{"compound": "RhPt", "space_group": "#166", "method": "r2SCAN", "reflectance (λ = 450 nm) [%]": 75, "reflectance (λ = 550 nm) [%]": 80, "reflectance (λ = 633 nm) [%]": 80, "reflectance (λ = 650 nm) [%]": 80}
{"compound": "NbNiIrGa", "space_group": "#119", "method": "r2SCAN", "occupation n_4s per Ga atom": 1.1, "normalized first moment of the occupied Ga 4s projected density of states about EF [eV]": -7.99, "occupation n_4p per Ga atom": 2.5, "normalized first moment of the occupied Ga 4p projected density of states about EF [eV]": -4.11}